LAK on r2SCAN geometries gives an O atom (bonded to 1 In, 1 Ga and 2 Zn at 1.87 to 2.15 Å) in amorphous InGaZnO4 (defect-free, quenched sample 3) (remark: such values missed their lab check; a learned potential made the glass) a C_Q(¹⁷O) of -1.41 MHz.